DFT results

compound  space group  experimental value  method  result
trigonal MoTeSe  P-3m1  -  r²SCAN+D4  electron density-of-states effective mass 2.17 mₑ; smallest splitting between the lowest and next conduction bands near the conduction band minimum 0.45 eV; m*e along the lightest axis 0.64 mₑ; m*e along the heaviest axis 0.72 mₑ; energy separation to the next conduction band at the CBM 0.68 eV; m*_DOS,h 1.78 mₑ
tetragonal TlFeSe2  I-4m2  -  DFT-r2SCAN  electron density-of-states effective mass 2.06 mₑ; m*e along the lightest axis 1.29 mₑ; m*e along the heaviest axis 10.71 mₑ; energy separation to the next conduction band at the CBM 0.18 eV; m*_DOS,h 2.39 mₑ; hole effective mass in the lightest direction 0.61 mₑ
orthorhombic thallium(I) orthovanadate  Imm2  -  DFT-r2SCAN  electron density-of-states effective mass 3.18 mₑ; m*e along the lightest axis 0.64 mₑ; m*e along the heaviest axis 6.53 mₑ; energy separation to the next conduction band at the CBM 0.76 eV; m*_DOS,h 1.70 mₑ; hole effective mass in the lightest direction 0.61 mₑ
CuI  Cmcm  CuI (cubic (Td)): electron mass 0.3 m_e (single crystal); CuI (γ, F-43m): hole mass 1.4 m_e  r²SCAN+rVV10  electron density-of-states effective mass 0.30 mₑ; m*e along the lightest axis 0.19 mₑ; m*e along the heaviest axis 0.63 mₑ; energy separation to the next conduction band at the CBM 0.41 eV; m*_DOS,h 0.87 mₑ; hole effective mass in the lightest direction 0.24 mₑ
orthorhombic TlCuO  Cmcm  -  DFT-r2SCAN  electron density-of-states effective mass 0.449 mₑ; m*e along the lightest axis 0.12 mₑ; m*e along the heaviest axis 1.209 mₑ; energy separation to the next conduction band at the CBM 2.02 eV; m*_DOS,h 5.91 mₑ; hole effective mass in the lightest direction 0.73 mₑ
CaMg4Sb2Te2  R-3m  -  DFT-r2SCAN  electron density-of-states effective mass 1.52 mₑ; electron effective mass along the lightest direction (r2SCAN) 0.31 mₑ; effective mass m* of electrons along the axis of largest mass from the r²SCAN meta-GGA 0.89 mₑ; energy separation to the next conduction band at the CBM 0.38 eV; m*_DOS,h 2.23 mₑ; hole effective mass in the lightest direction 0.72 mₑ
tetragonal YBi3O2S4  P4mm  -  r²SCAN+rVV10  electron density-of-states effective mass 1.15 mₑ; m*e along the lightest axis 0.21 mₑ; energy separation to the next conduction band at the CBM 0.41 eV; m*_DOS,h 1.35 mₑ; hole effective mass in the lightest direction 0.18 mₑ; energy separation to the next band at the valence band maximum 0.14 eV
rhombohedral Cs2Sn2O3  R-3m  -  r²SCAN+rVV10  electron density-of-states effective mass 0.70 mₑ; m*e along the lightest axis 0.38 mₑ; m*e along the heaviest axis 0.61 mₑ; energy separation to the next conduction band at the CBM 0.00 eV; m*_DOS,h 0.26 mₑ; hole effective mass in the lightest direction 0.26 mₑ
tetragonal CuFe2GaTe4  I-42m  -  r²SCAN+rVV10  electron density-of-states effective mass 0.78 mₑ; m*e along the lightest axis 0.88 mₑ; m*e along the heaviest axis 0.98 mₑ; energy separation to the next conduction band at the CBM 1.34 eV; m*_DOS,h 3.41 mₑ; hole effective mass in the lightest direction 0.82 mₑ
KCuP2Se5  P21/c  -  r²SCAN+rVV10  electron density-of-states effective mass 4.15 mₑ; m*e along the lightest axis 0.95 mₑ; m*e along the heaviest axis 7.58 mₑ; energy separation to the next conduction band at the CBM 0.18 eV; m*_DOS,h 2.61 mₑ; hole effective mass in the lightest direction 2.11 mₑ
FeHfTe  F-43m  -  r²SCAN+rVV10  electron density-of-states effective mass 3.69 mₑ; m*e along the lightest axis 0.74 mₑ; m*e along the heaviest axis 0.74 mₑ; energy separation to the next conduction band at the CBM 1.07 eV; m*_DOS,h 4.29 mₑ; hole effective mass in the lightest direction 1.10 mₑ
tetragonal Cd7Te6I2  P-4m2  -  r²SCAN+rVV10  electron density-of-states effective mass 0.13 mₑ; m*e along the lightest axis 0.13 mₑ; m*e along the heaviest axis 0.16 mₑ; energy separation to the next conduction band at the CBM 0.92 eV; m*_DOS,h 1.65 mₑ; hole effective mass in the lightest direction 0.58 mₑ
trigonal AsTeI  P3m1  -  r²SCAN+D4  electron density-of-states effective mass 0.97 mₑ; smallest splitting between the lowest and next conduction bands near the conduction band minimum 0.34 eV; m*e along the lightest axis 0.51 mₑ; m*e along the heaviest axis 0.82 mₑ; energy separation to the next conduction band at the CBM 0.38 eV; m*_DOS,h 3.38 mₑ
monoclinic Ca3MgSi2  P2_1/m  -  r²SCAN+rVV10  electron density-of-states effective mass 0.39 mₑ; m*e along the lightest axis 0.10 mₑ; m*e along the heaviest axis 1.04 mₑ; energy separation to the next conduction band at the CBM 1.09 eV; m*_DOS,h 0.60 mₑ; hole effective mass in the lightest direction 0.21 mₑ
monoclinic In2Te3Se2  C2/m  -  r²SCAN+rVV10  electron density-of-states effective mass 0.25 mₑ; m*e along the lightest axis 0.16 mₑ; m*e along the heaviest axis 0.36 mₑ; energy separation to the next conduction band at the CBM 0.57 eV; m*_DOS,h 1.23 mₑ; hole effective mass in the lightest direction 0.26 mₑ
hexagonal scandium iodide  P6_3/mmc  -  r²SCAN+D4  electron density-of-states effective mass 1.74 mₑ; smallest splitting between the lowest and next conduction bands near the conduction band minimum 0.02 eV; m*e along the lightest axis 0.40 mₑ; m*e along the heaviest axis 5.09 mₑ; energy separation to the next conduction band at the CBM 0.19 eV; m*_DOS,h 2.31 mₑ